At the DFT (r2SCAN) level, Si: silicon with 3 Si removed, in charge state −1, structure 0b1771 shows an E − E$_{start}$ of -0.24 eV.
At the DFT (r2SCAN) level, HfO2: polar orthorhombic HfO2 with 1 Si, 1 Y and 1 H added, and 2 Hf removed, structure 398786 shows an E − E$_{start}$ of -0.10 eV.
According to PBEsol, GaN: GaN with 2 Ga and 1 Mg added, in charge state +2, structure 562784 has an E − E$_{start}$ of 1.02 eV.